Computed values

Si (elemental silicon), Be at a substitutional site (Be_Si) by r2SCAN (remark: the spin is unsure) -> number of unpaired electrons (q = -1) 1, number of unpaired electrons (q = -2) 0.0, μ_Be in the PAW sphere at defect charge state q = -1 0.06 Bohr magnetons
InAl7N8 [Cm, monoclinic], Mo substitutional on Al (Mo_Al), alloy with ordered site occupancy, 4b crystallographic site with 4 adjacent nitrogen atoms, 1.90 Å away on average by r2SCAN (remark: the spin is unsure) -> number of unpaired electrons (q = +3) 0.0, number of unpaired electrons (q = +2) 1, number of unpaired electrons (q = +1) 2, μ_Mo in the PAW sphere at defect charge state q = +2 0.80 Bohr magnetons, μ_Mo in the PAW sphere at defect charge state q = +1 1.60 Bohr magnetons
GaAl7N8 [Cm, monoclinic], La substitutional on Al (La_Al), chemically ordered alloy, 2a site, 4 N neighbors, mean bond length 1.90 Å by r2SCAN -> number of unpaired electrons (q = +1) 1, number of unpaired electrons (q = 0) 0.0
bixbyite diindium trioxide [Ia-3, cubic], Cu in an interstitial position (Cu_i) by r2SCAN (remark: the spin is unsure; a lower state may be missing) -> number of unpaired electrons (q = +3) 2, number of unpaired electrons (q = +2) 1, number of unpaired electrons (q = +1) 0.0, μ_Cu in the PAW sphere at defect charge state q = +3 0.76 Bohr magnetons, μ_Cu in the PAW sphere at defect charge state q = +2 0.56 Bohr magnetons
tetragonal zirconium(IV) oxide, Pt substitutional on Zr (Pt_Zr) by r2SCAN (remark: the spin is unsure) -> number of unpaired electrons (q = -4) 0.0, μ_Pt in the PAW sphere at defect charge state q = +5 0.68 Bohr magnetons, μ_Pt in the PAW sphere at defect charge state q = +4 0.65 Bohr magnetons, μ_Pt in the PAW sphere at defect charge state q = +3 0.39 Bohr magnetons, μ_Pt in the PAW sphere at defect charge state q = +1 0.47 Bohr magnetons
rutile titanium(IV) oxide [P4_2/mnm, tetragonal], vanadium substitutional on Ti by r2SCAN -> number of unpaired electrons (q = +1) 0.0, number of unpaired electrons (q = 0) 1, number of unpaired electrons (q = -1) 2, number of unpaired electrons (q = -2) 3, μ_V in the PAW sphere at defect charge state q = 0 0.95 Bohr magnetons, μ_V in the PAW sphere at defect charge state q = -1 1.67 Bohr magnetons
beta-trisilicon tetranitride, P substitutional on N (P_N), at the 6h position with 3 Si nearest neighbours, average bond length 1.74 Å by r2SCAN -> number of unpaired electrons (q = +2) 0.0, number of unpaired electrons (q = +1) 1, number of unpaired electrons (q = 0) 0.0, number of unpaired electrons (q = -2) 0.0, μ_P in the PAW sphere at defect charge state q = +1 0.36 Bohr magnetons
diamond (carbon), P in an interstitial position (P_i) by r2SCAN (remark: the spin is unsure; a lower state may be missing) -> number of unpaired electrons (q = +1) 0.0, number of unpaired electrons (q = 0) 1, number of unpaired electrons (q = -1) 0.0, μ_P in the PAW sphere at defect charge state q = 0 0.00 Bohr magnetons
ScAl7N8 [Cm, monoclinic], As in an interstitial position (As_i), chemically ordered alloy by r2SCAN (remark: the spin is unsure; a lower state may be missing) -> number of unpaired electrons (q = +5) 0.0, number of unpaired electrons (q = +3) 0.0, number of unpaired electrons (q = +1) 2, number of unpaired electrons (q = 0) 1, number of unpaired electrons (q = -1) 0.0, μ_As in the PAW sphere at defect charge state q = +1 0.53 Bohr magnetons
GaP (gallium monophosphide), N in an interstitial position (N_i) by r2SCAN (remark: the spin is unsure; a lower state may be missing) -> number of unpaired electrons (q = +1) 0.0, number of unpaired electrons (q = 0) 1, number of unpaired electrons (q = -1) 0.0, μ_N in the PAW sphere at defect charge state q = 0 0.08 Bohr magnetons
ZnTe [F-43m], interstitial Ti by r²SCAN+rVV10 (remark: the spin is unsure; a lower state may be missing) -> number of unpaired electrons (q = +2) 2, number of unpaired electrons (q = +1) 3, μ_Ti in the PAW sphere at defect charge state q = +2 1.54 Bohr magnetons, μ_Ti in the PAW sphere at defect charge state q = +1 1.92 Bohr magnetons
polar orthorhombic hafnium(IV) oxide [Pca2_1, orthorhombic], Ca substitutional on Hf (Ca_Hf) by r2SCAN -> number of unpaired electrons (q = 0) 0.0, number of unpaired electrons (q = -1) 1, number of unpaired electrons (q = -2) 0.0